* Ta$_{3}$NbAsP$_{3}$ (No. 8): HSE03 energy of mixing from Nb4AsP3 and Ta4AsP3 in the Cm structure 0.244 meV/atom
* TaNb3AsP3 (Cm): AM05 (remark: doubtful: it includes the strain energy of another functional's geometry) energy of mixing from Nb4AsP3 and Ta4AsP3 in the Cm structure 0.208 meV/atom